First-principles data

* single Na atom on suspended single-layer 1T-TiS2 with one V_S in the top face, activated state for permeation through the membrane: r²SCAN+rVV10 height relative to the layer mid-plane (negative below) -0.48 Å, QTAIM charge of Na 0.80 e, atomic moment of sodium by Hirshfeld analysis 0.01 μ_B, total spin moment M_tot 3 μ_B, nearest-neighbour Na–S distance 2.42 Å, nearest-neighbour Na–Ti distance 2.59 Å
* Ti adatom on a free-standing 1H-TaS2 monolayer containing a single top-layer S vacancy, adatom arriving from the upper side, at its relaxed position: rev-vdW-DF2 (remark: the same calculation in r2SCAN+rVV10 missed its lab check) height relative to the layer mid-plane (negative below) 2.20 Å
* Ni/InSe monolayer with one upper-face Se monovacancy (one Ni atom, no substrate), adsorbed state for incidence from below: r²SCAN+rVV10 (remark: this method missed its lab check) height relative to the layer mid-plane (negative below) -2.40 Å
* single Mg atom on suspended single-layer 1T-SnS2 with one V_S in the top face, adatom arriving from the upper side, at its relaxed position: r²SCAN+rVV10 (remark: this method missed its lab check) height relative to the layer mid-plane (negative below) 2.21 Å
* Mo adatom on monolayer 1H-MoS2 (free-standing, one S vacancy in the upper face) under 2% biaxial tension, adsorbed state for incidence from below: r²SCAN+rVV10 (remark: this method missed its lab check) height relative to the layer mid-plane (negative below) -2.94 Å
* Al adatom on monolayer 1H-MoS2 (free-standing, one S vacancy in the upper face) under 6% biaxial tension, activated state for permeation through the membrane: r²SCAN+rVV10 height relative to the layer mid-plane (negative below) 0.00 Å, QTAIM charge of Al 2.33 e, atomic moment of aluminum by Hirshfeld analysis 0.05 μ_B, total spin moment M_tot 3 μ_B, nearest-neighbour Al–S distance 2.23 Å, nearest-neighbour Al–Mo distance 2.32 Å
* one Rh atom on free-standing monolayer 1H-WS2 with two neighbouring S vacancies in the upper face, where it lands from above: r²SCAN+rVV10 (remark: this method missed its lab check) height relative to the layer mid-plane (negative below) 1.89 Å
* one Ag atom on free-standing monolayer 1H-TaS2 with O in place of one S of the upper face, where it lands from above: rev-vdW-DF2 (remark: the same calculation in r2SCAN+rVV10 missed its lab check) height relative to the layer mid-plane (negative below) 3.05 Å